Computed values

HSE06+D3 gives monoclinic LiTiO(AsO4) [C2/c, no. 15] a calculated lowest direct bandgap of 4.44 eV, a calculated band gap including spin-orbit coupling of 4.44 eV, a mass density of 3.98 g/cc and an energy above the convex hull of competing phases of 41 meV/atom. r2SCAN gives monoclinic Lu2MoO6 [C2/c, no. 15] a bulk modulus B of 138 GPa. a photodiode's simulation (drift-diffusion, with HSE06's gap and AMSET on r²SCAN's bands) gives ZnBeO2 [P41212] (wavelength: 193, thickness: 1200, diameter: 40, bias: 3, gap: HSE06, bands: semilocal) a photodiode cut-off frequency of 18.72 GHz, a QE at 193 nm of 100 %, a bandwidth-efficiency product of 18.72 GHz and a photodiode saturation current density of 1849.3 A/cm². HSE06 gives OI-TiO2 [Pbca] a calculated energy band gap of 3.80 eV. In experiments on it, the band gap is 3.2 eV (brookite, direct). r2SCAN gives tetragonal AlSbO4 [I41md, no. 109] (temperature: 300) a c-axis κ_lat at 300 K from first-principles Boltzmann transport (r²SCAN) of 31.10 W/m-K. r²SCAN+rVV10 predicts that tetragonal Mn4Al5Si3 [P4mm, no. 99] (remark: the magnetic order is undecided) has a maximum on-site magnetic moment of 2.77 Bohr magnetons, a volume magnetization μ0M of 0.18 T, a magnitude of the spin polarisation P at the Fermi energy of 29 % and a ferromagnetic stabilization energy relative to the lowest competing magnetic order of 0.0 meV per magnetic atom. r2SCAN predicts that the (110) facet of triclinic Li2SrCaCu2Si2S8 [P1, no. 1] has a surface energy of 0.41 J m-2. r²SCAN+rVV10 predicts that tetragonal NaZnAsS4 [I-4, no. 82] has a mass density of 2.85 g/cc, an energy above the convex hull of competing phases of 90 meV/atom and a cohesive energy per atom of 3.20 eV/atom. r2SCAN gives cubic MnAu3 [Pm-3m, no. 221] a net magnetic moment μ of 0.00 Bohr magnetons per atom. HSE06+D3 gives rhombohedral Li2Sn2Te3 [R-3m, no. 166] an E_form of -0.65 eV/atom. r2SCAN predicts that the (101) surface of Li5Al10Nb3V2N20 [P21] has a surface energy of 1.71 J m-2. HSE06 predicts that monoclinic Hg2CdS3 [C2, no. 5] has a calculated lowest direct bandgap of 2.45 eV, a mass density of 6.58 g/cc and an energy above the convex hull of competing phases of 35 meV/atom. r2SCAN gives In2W3O12 [Pm] a net magnetic moment μ of 0.00 Bohr magnetons per atom. r²SCAN+U gives monoclinic CuNiO2 [C2/m, no. 12] (temperature: 300) (remark: without scattering by spins) a lattice thermal conductivity along the most conductive direction at 300 K (BTE, r2SCAN+U) of 34.17 W/m-K, a r2SCAN+U BTE mean phonon thermal conductivity at 300 K neglecting phonon-isotope scattering of 30.45 W/m-K, a κph,a (300 K, r2SCAN+U BTE) of 24.83 W/m-K, a r2SCAN+U phonon thermal conductivity in the b direction at 300 K from the Boltzmann transport equation of 34.17 W/m-K and a κph ∥ c (300 K, BTE, r2SCAN with Hubbard U) of 25.05 W/m-K. r²SCANh gives YTiTaO6 [P3] an optical dielectric constant of 4.37, a lowest Γ-point optical vibrational wavenumber of 39 cm⁻¹ and a highest phonon frequency at Γ with the non-analytical term correction of 779 cm⁻¹. HSE06 gives AlAsO4 [P3221] a calculated lowest direct bandgap of 6.34 eV and a calculated band gap including spin-orbit coupling of 6.28 eV. r²SCAN+rVV10 predicts that the (201) surface of PbTe3 [P4/mmm] (remark: perhaps lowered by a distortion) has a surface energy of 0.36 J m-2. r2SCAN gives tetragonal ZnBe4Te5 [I-4m2, no. 119] a shear elastic modulus of 38 GPa and a Young's modulus of 93 GPa. r2SCAN gives the (111) facet of tetragonal MgAl2GeN4 [I-42m, no. 121] (remark: may be polar) a surface energy of 2.65 J m-2. HSE06 gives orthorhombic Be2GeSiN4 [Pmc21, no. 26] a cell volume per atom of 8.7 A^3/atom. r²SCAN+rVV10 predicts that rhombohedral Sr2LaY2Se4I2 [R-3m, no. 166] has a minimum plasma frequency over polarization directions of 0.14 eV, a plasma frequency anisotropy ωp,mid/ωp,max along the principal axes of 1, a flat-surface solar absorptance of 57 %, a daylight transmittance at a film thickness of 200 nm of 6 %, a LSPR quality factor −ε′/ε″ (λ = 555 nm) of 0.00 and a reflectance R at λ = 555 nm of 9 %. r2SCAN predicts that orthorhombic Ca2PbZr3O9 [Pnma, no. 62] (temperature: 300) has a κL along the highest-κ direction at 300 K (r2SCAN, BTE) of 1.88 W/m-K, an average lattice thermal conductivity κL at 300 K without isotope scattering (Boltzmann transport equation, r2SCAN) of 1.70 W/m-K, a τ_4ph⁻¹/τ_tot⁻¹ for heat-carrying modes (r2SCAN-BTE, T = 300 K) of 17.7 %, a mean free path above which phonons carry half of the heat at 300 K (Boltzmann transport, r²SCAN) of 6.0 nm, a r2SCAN phonon thermal conductivity in the a direction at 300 K from Boltzmann transport theory of 1.60 W/m-K and a κph(300 K) parallel to b from the Peierls–Boltzmann equation at the r²SCAN level of 1.57 W/m-K. r²SCAN+D4 predicts that the (0001) surface of Hf2Zr2AsN4Br2 [R-3m] has a work function φ of 5.60 eV. r2SCAN gives orthorhombic Sc3Fe [Cmcm, no. 63] a cell volume per atom of 20.8 A^3/atom. r2SCAN predicts that the (10-12) facet of hexagonal CaBe3O4 [P-62c, no. 190] (remark: perhaps lowered by a distortion) has a surface energy of 1.04 J m-2. HSE06 predicts that rhombohedral Sc2MoAs2S2 [R3m, no. 160] has a calculated energy band gap of 0.19 eV. DD-r²SCANH with spin-orbit coupling predicts that Bi2S3 [R-3m] has a DD-r2SCANH minimum direct gap minus fundamental gap of 0.00 eV. r2SCAN gives rhombohedral GaSn2VO6 [R3, no. 146] a bulk modulus B of 151 GPa. Boltzmann equation in r²SCAN predicts that monoclinic Na2CuAl3Se6 [C2/c, no. 15] (temperature: 300) has an average frequency-normalised phonon broadening at 300 K at the r2SCAN level of 11.1 %. r2SCAN gives the (100) facet of tetragonal Tb2InGe2 [P4/mbm, no. 127] a surface energy of 0.86 J m-2. HSE06 predicts that monoclinic BiTa3O9 [Pc, no. 7] has an E_form of -2.61 eV/atom. PBEsol gives trigonal Hf7C5Cl4 [P-3m1, no. 164] a cell volume per atom of 16.0 A^3/atom.